* BiNbO4 (P2/c): MACE-MPA-0+D3(BJ) (machine-learned potential) isotropic shear modulus μ (Hill approximation) 53.60 GPa, polycrystalline Young's modulus (Hill) 143.1 GPa, νH 0.335, longitudinal acoustic velocity (polycrystalline average) 5.326 km s⁻¹, transverse sound velocity vt of the polycrystalline aggregate 2.655 km s⁻¹, Debye temperature from elastic wave velocities 374.2 K